First-principles data

c-silicon, Y at an interstitial site, charge +2, spin 1/2, about C3v symmetry, nucleus: Si with 4 Si at 2.35 Å, 5.99 Å from the atom with the most spin, mean of 3 alike by HSE (remark: the isotropic part lacks core polarization) => ²⁹Si A-tensor principal component of least magnitude -15.3 MHz, median-magnitude eigenvalue of A(²⁹Si) -15.5 MHz, largest-magnitude principal component of A(²⁹Si) -17.2 MHz